First-principles data

compound; system; theory; remark; result
In-Ga-O in the amorphous phase (In:Ga at. ratio 2:1); "O atom (bonded to 4 In; 3.86 Å from the defect) at interstitial H (charge -1; as a hydroxyl; nearest metals In at 2.5 Å, In at 2.6 Å, In at 2.7 Å, Ga at 2.8 Å and Ga at 3.1 Å)"; HSE06 on r²SCAN geometries; "such values missed their lab check; a learned potential made the glass; metals trap two of the electrons, and in HSE06 such forms are almost never as stable as charge +1; includes a lasting rearrangement of the glass"; ¹⁷O quadrupole coupling constant (C_Q) 2.70 MHz
gaseous SbO2Cl; name: chlorodioxoantimony; G0W0@ωB97X-D3(BJ)//ωB97X-D3(BJ); -; EB of occupied level 1 (numbered from the HOMO, degenerate levels grouped) 11.7 eV